Calculated properties

GaN (P63mc) with Hg on 1.39% of the Ga sites (6.1×10²⁰ cm⁻³), periodic array of neutral dopants, at the undoped r2SCAN lattice, no spin-orbit coupling | DFT (r2SCAN) (remark: not checked against measurements; its carriers are neither clearly free nor bound) | CBM shift upon doping, with host-core alignment: -0.012 eV | unfolded spectral weight of the conduction band minimum: 99 % | Hg-projected weight of the conduction-band edge: 1.2 % | spin splitting at the bottom of the conduction band (E<sub>minority</sub> − E<sub>majority</sub>): 0.016 eV